According to DFT (PBEsol), Sr2Zr3O8 (space group C2/m) has a shear sound speed (polycrystalline) of 3.148 km s⁻¹ and a Debye temperature from elastic constants of 424.2 K.
At the DFT (PBEsol) level, BiGaO3 (space group Pmc2_1, no. 26) shows a shear sound speed (polycrystalline) of 2.489 km s⁻¹ and a Debye temperature from elastic constants of 352.9 K.
According to EAM (force field), TiAlMo12 (space group P2/m, no. 10) has a shear sound speed (polycrystalline) of 3.333 km s⁻¹ and a Debye temperature from elastic constants of 440.3 K.
According to PET-OMat-S (machine-learned potential), Nb2CoRuAl (space group C2/c, no. 15) has a shear sound speed (polycrystalline) of 2.417 km s⁻¹ and a Debye temperature from elastic constants of 325.3 K.
At the DFT (PBEsol) level, LaYO3 (space group C2/m, no. 12) shows a shear sound speed (polycrystalline) of 2.751 km s⁻¹ and a Debye temperature from elastic constants of 375.4 K.
According to MACE-MPA-0 (machine-learned potential), PdPt3Te5Se3 (space group R3, no. 146) has a shear sound speed (polycrystalline) of 1.646 km s⁻¹ and a Debye temperature from elastic constants of 193.4 K.
At the DFT (r2SCAN) level, LaY2Ga6 (space group R-3m, no. 166) shows a shear sound speed (polycrystalline) of 3.097 km s⁻¹ and a Debye temperature from elastic constants of 363.9 K.
At the PET-MAD-S 1.6 (machine-learned potential) level, HfTa2SiGe (space group Pmc2_1, no. 26) shows a shear sound speed (polycrystalline) of 2.768 km s⁻¹ and a Debye temperature from elastic constants of 358.1 K.
According to MACE-MPA-0 (machine-learned potential), VWCo2Ge2 (space group Pmn2_1, no. 31) has a shear sound speed (polycrystalline) of 2.397 km s⁻¹ and a Debye temperature from elastic constants of 341.9 K.
At the MACE-MPA-0 (machine-learned potential) level, LaPrNi4In2 (space group C2/m, no. 12) shows a shear sound speed (polycrystalline) of 1.929 km s⁻¹ and a Debye temperature from elastic constants of 239.3 K.
At the DFT (PBEsol) level, Ca3Bi3As2PSe3 (space group Cm) shows a shear sound speed (polycrystalline) of 2.359 km s⁻¹ and a Debye temperature from elastic constants of 263.3 K.
According to DFT (PBEsol), LaSeO3F (space group P-1, no. 2) has a shear sound speed (polycrystalline) of 1.873 km s⁻¹ and a Debye temperature from elastic constants of 233.9 K.
According to DFT (PBEsol), CrCoPt2 (space group P4/mmm) (remark: doubtful) has a shear sound speed (polycrystalline) of 3.030 km s⁻¹ and a Debye temperature from elastic constants of 423.6 K.
At the DFT (r2SCAN) level, Be2GeSiAs3P (space group P1) shows a shear sound speed (polycrystalline) of 3.922 km s⁻¹ and a Debye temperature from elastic constants of 484.9 K.
At the PET-OMat-S (machine-learned potential) level, RbK7H2Cl2Br4 (space group Cm) shows a shear sound speed (polycrystalline) of 1.804 km s⁻¹ and a Debye temperature from elastic constants of 184.4 K.
According to PET-OMat-S (machine-learned potential), Co3NiIn12 (space group Amm2, no. 38) has a shear sound speed (polycrystalline) of 1.955 km s⁻¹ and a Debye temperature from elastic constants of 234.6 K.